Simulation summary

According to r2SCAN, C49-TiSi2 deposited on InGaAs2(001) has a specific interface energy γi of 0.437 J/m2. According to r2SCAN, silver deposited on aluminum arsenide (001) has a specific interface energy γi of 1.10 J/m2. According to r2SCAN, strontium deposited on InGaAs2(001) has a specific interface energy γi of -3.13 J/m2. According to r2SCAN, PdSi on Si(111) has a specific interface energy γi of 0.998 J/m2. According to r2SCAN, niobium carbide deposited on indium arsenide (100) has a specific interface energy γi of 1.05 J/m2. At the r2SCAN level, Er on AlSb(110) shows a specific interface energy γi of -1.46 J/m2. According to r2SCAN, zirconium nitride deposited on silicon(100) has a specific interface energy γi of 1.99 J/m2. According to r2SCAN, palladium monosilicide deposited on InAlP2(001) has a specific interface energy γi of 0.784 J/m2. At the r2SCAN level, yttrium deposited on aluminum arsenide (110) shows a specific interface energy γi of -2.20 J/m2. According to r2SCAN, tungsten deposited on zinc sulfide (110) has a specific interface energy γi of 1.85 J/m2. At the r2SCAN level, erbium deposited on indium phosphide (100) shows a specific interface energy γi of -3.43 J/m2. According to r2SCAN, rhenium deposited on AlGaAs2(001) has a specific interface energy γi of 1.60 J/m2. At the r2SCAN level, ytterbium deposited on germanium(100) shows a specific interface energy γi of -2.02 J/m2. According to r2SCAN, niobium carbide deposited on InGaAs2(110) has a specific interface energy γi of 0.828 J/m2. At the r2SCAN level, Li on Ge(001) shows a specific interface energy γi of -1.17 J/m2. According to r2SCAN, Ti3SiC2 on GaP(110) has a specific interface energy γi of -0.765 J/m2.